First-principles data

Compound  Space group  Case  Theory  Binding energy of the lowest singlet exciton by the Bethe-Salpeter equation [eV]  Separation of the lowest singlet from the first that isn't dark [meV]  Height of the lowest singlet exciton above the lowest triplet [meV]
K2NaAlH5  Pmm2  gap: G0W0  the Bethe-Salpeter equation (on r2SCAN's bands)  0.662  655  204.0